Within HSE06 + SOC, ZnSe/Zn0.9375Mg0.0625S0.3125Se0.6875 on GaAs(001) is found to have a CBO (Zn0.9375Mg0.0625S0.3125Se0.6875 − ZnSe) of 0.0369 eV, a VBO (ZnSe − Zn0.9375Mg0.0625S0.3125Se0.6875) of 0.166 eV, a calculated Eg(ZnSe) of 2.32 eV and a calculated Eg(Zn0.9375Mg0.0625S0.3125Se0.6875) of 2.52 eV.
the InAsP (P fraction 0.8125)/In0.5Al0.5As0.5P0.5 interface on a (001) InP substrate was studied in HSE06 + SOC, where its CBO (In0.5Al0.5As0.5P0.5 − InAs0.1875P0.8125) equals 0.529 eV, its VBO (InAs0.1875P0.8125 − In0.5Al0.5As0.5P0.5) equals 0.0804 eV, its calculated Eg(InAs0.1875P0.8125) equals 1.17 eV and its calculated Eg(In0.5Al0.5As0.5P0.5) equals 1.78 eV.
the InGaAs (In fraction 0.4375)/InAlAs (In fraction 0.6875) interface on a (001) In0.5Al0.5As substrate was studied in HSE06 + SOC, where its CBO (In0.6875Al0.3125As − In0.4375Ga0.5625As) equals 0.249 eV, its VBO (In0.4375Ga0.5625As − In0.6875Al0.3125As) equals 0.113 eV, its calculated Eg(In0.4375Ga0.5625As) equals 0.645 eV and its calculated Eg(In0.6875Al0.3125As) equals 1.01 eV.
Within HSE06 + SOC, the Ge/Si interface on a (001) Si substrate is found to have a CBO (Si − Ge) of -0.392 eV, a VBO (Ge − Si) of 1.06 eV, a calculated Eg(Ge) of 0.455 eV and a calculated Eg(Si) of 1.12 eV. When the interface of Si with Ge is measured, the conduction band offset is 0.15 eV (Si's edge is the higher, 298 K, n-n heterojunction, Ge grown on cleaved Si, current-voltage) and the valence band offset is 0.74 eV (Ge's edge is the higher, (100) face, pseudomorphic, strained Ge on Si substrate; derived using calculated deformation potentials, core-level photoemission).
Within HSE06 + SOC, the In0.4375Ga0.5625As0.4375Sb0.5625/AlAsSb (Sb fraction 0.875) interface on a (001) InAs substrate is found to have a CBO (AlAs0.125Sb0.875 − In0.4375Ga0.5625As0.4375Sb0.5625) of 0.892 eV, a VBO (In0.4375Ga0.5625As0.4375Sb0.5625 − AlAs0.125Sb0.875) of 0.298 eV, a calculated Eg(In0.4375Ga0.5625As0.4375Sb0.5625) of 0.307 eV and a calculated Eg(AlAs0.125Sb0.875) of 1.50 eV.
Within HSE06 + SOC, AlAs/In0.125Ga0.875As0.3125Sb0.6875 on In0.375Al0.625As(001) is found to have a CBO (In0.125Ga0.875As0.3125Sb0.6875 − AlAs) of -0.0251 eV, a VBO (AlAs − In0.125Ga0.875As0.3125Sb0.6875) of -1.23 eV, a calculated Eg(AlAs) of 1.74 eV and a calculated Eg(In0.125Ga0.875As0.3125Sb0.6875) of 0.486 eV.
Within HSE06 + SOC, the InGaAs (In fraction 0.8125)/In0.4375Al0.5625As0.9375Sb0.0625 interface on a (001) InAs substrate is found to have a CBO (In0.4375Al0.5625As0.9375Sb0.0625 − In0.8125Ga0.1875As) of 0.635 eV, a VBO (In0.8125Ga0.1875As − In0.4375Al0.5625As0.9375Sb0.0625) of 0.0949 eV, a calculated Eg(In0.8125Ga0.1875As) of 0.262 eV and a calculated Eg(In0.4375Al0.5625As0.9375Sb0.0625) of 0.992 eV.
Within HSE06 + SOC, the CdSe/Zn0.625Cd0.375Se0.5Te0.5 interface on a (001) Zn0.125Cd0.875Se substrate is found to have a CBO (Zn0.625Cd0.375Se0.5Te0.5 − CdSe) of 0.659 eV, a VBO (CdSe − Zn0.625Cd0.375Se0.5Te0.5) of -0.479 eV, a calculated Eg(CdSe) of 1.37 eV and a calculated Eg(Zn0.625Cd0.375Se0.5Te0.5) of 1.55 eV.